Calculated properties

formula & symmetry & system & theory & remark & result \\
\hline
Au$_{4}$Al & R$\bar{3}$m, no. 166 & (10$\bar{1}$1) face, 5.1 Å film & PET-OMat-S (machine-learned potential) & - & γ$_{surf}$ 0.76 J/m² \\
ordered Ga$_{0.25}$Al$_{0.75}$As & P$\bar{3}$m1, no. 164 & (11$\bar{2}$0) face, 7.5 Å film & PBE & - & D(E) averaged from about 0.2 eV below to about 0.2 eV above E$_{F}$ 0.268 states/eV per atom \\
ScNbGa$_{2}$Sb$_{2}$ & Pm, no. 6 & - & PBEsol & - & D(E) averaged from about 0.4 eV below to about 0.4 eV above E$_{F}$ 0.429 states/eV per atom \\
NbSTe & R3m, no. 160 & 2D form, 3 layers & vdW-DF-C09 & doubtful & electron work function 5.30 eV \\
TeSeO$_{6}$ & C2, no. 5 & 2D form, 2 layers & r²SCAN+D3(BJ) & - & mean distance to the closest neighbouring atom 1.833 Å; z$_{max}$ − z$_{min}$ of the atomic positions 6.862 Å; average interlayer distance d 4.756 Å \\
Sn2S3Se & P3m1 & I substituting for S (site 2 of 6), 16.7% I & r²SCAN & - & computed HOMO-LUMO gap 0.000 eV \\
Ti2IrCo & P4/mmm & neutral Co-on-Ti antisite, 32-atom cell & PBE & doubtful: the run may have ended in a false, metastable or unconverged electronic or spin state & spin polarization ratio near the Fermi energy -3.53 %; total spin magnetic moment of the cell 2.592 μB; max. atomic spin moment m$_{s}$ 1.561 μB \\
Sn$_{2}$SiGeO$_{8}$ & Imm2, no. 44 & - & rigid-ion Morse (force field) & - & atomic volume 10.4 Å³/atom \\